| Crystal | Symmetry | System | Theory | Result |
|---|---|---|---|---|
| monoclinic SnPtSe₄ | P2/m | +1% biaxial strain in the (100) plane | rev-vdW-DF2 | density of states within about 0.2 eV of the Fermi level 0.111 states/eV per atom; energy relative to the unstrained cell 1.701 meV/atom; mean in-plane stress, positive in tension 1.145 GPa |
| Ag3Au3Sn2 | P-6m2 | - | PBE | density of states within about 0.2 eV of the Fermi level 0.265 states/eV per atom |